Q: What does DD-PBE0 on HSE06 geometries give for Hf on Al's site next to a vacancy of Al in wurtzite AlN in P63mc (charge +1, spin 3/2, about Cs symmetry, nucleus: Al with 4 N at 1.87 to 1.88 Å, 1.87 Å from the atom with the most spin, mean of 2 alike) (remark: the ground state is unsure; the isotropic part lacks core polarization)?
A: The isotropic ²⁷Al HFCC is -9.49 MHz and the ²⁷Al anisotropic hyperfine constant b (A∥ = a + 2b) is 0.39 MHz.

Task: estimate the r²SCAN on HSE06 geometries result for a defect pair of a Ge-on-Al substitution and a C-on-Al substitution in alpha-Al2O3 (charge +1, spin 1/2, about C3 symmetry, nucleus: Al with 6 O at 1.84 to 1.97 Å, 2.84 Å from the atom with the most spin, mean of 3 alike) (remark: the isotropic part lacks core polarization).
Answer: isotropic ²⁷Al HFCC 2.49 MHz and ²⁷Al anisotropic hyperfine constant b (A∥ = a + 2b) 0.96 MHz